PBEsol on HSE06 geometries run on alpha-quartz GeO2 (P3121), Si on Ge's site next to Y on Ge's site, charge 0, spin 1/2, about C1 symmetry, nucleus: Ge with 4 O at 1.73 to 1.80 Å, 1.8 Å from the atom with the most spin (remark: a lower, rearranged state exists) finished: germanium-73 quadrupole coupling constant (QCC) = -11.6 MHz, spin-up minus spin-down electron count in the atom's Voronoi cell = -0.007 electrons
HISS run on bixbyite In₂O₃, Se on the O site, net spin 1 μB at charge +1 and 0 μB at charge 0 (remark: one charge is never the lowest (negative U)) finished: total mass-weighted distortion ΔQ (+1/0) = 4.96 amu^½ Å, max. atomic displacement, +1/0 = 0.39 Å